Simulation summary

1. α-In2Se3-type monolayer of In2SeTe2 (Se-In-Te-In-Te from the bottom), the polar form is the one with its fourfold metal below, uniform polarization reversal at fixed lattice, starting with the fourfold metal below and sixfold above, s is the path length over all atoms: r²SCAN+rVV10 (remark: not checked against measurements; rough, as the gap is nearly or fully closed) electrostatic potential jump across the slab at s = 0.4 Å, top minus bottom vacuum -0.81 V, electrostatic potential jump across the slab at s = 0.81 Å, top minus bottom vacuum -0.75 V, electrostatic potential jump across the slab at s = 1.22 Å, top minus bottom vacuum -0.64 V, electrostatic potential jump across the slab at s = 1.62 Å, top minus bottom vacuum -0.48 V, electrostatic potential jump across the slab at s = 2.03 Å, top minus bottom vacuum -0.26 V, electrostatic potential jump across the slab at s = 2.44 Å, top minus bottom vacuum 0.03 V